Calculated properties

With PBE0-D3(BJ) on r2SCAN+rVV10 geometries, we obtain for one HCl molecule in amorphous SiO2 (remark: not checked against measurements; a learned potential made the glass) a median lowest-site insertion energy E_ins (5 cells, free-gas reference, negative = bound) of -0.41 eV.